{"compound": "RbRhSe2", "space_group": "R3m, No. 160", "method": "PET-MAD-S 1.6+D3(BJ) (machine-learned potential)", "V/N [Å³ per atom]": 23.6}
{"compound": "Ru5Ni", "space_group": "P-6m2", "system": "+1.2% uniaxial strain along [1-100]", "method": "hybrid DFT (HSE06)", "V/N [Å³ per atom]": 12.9}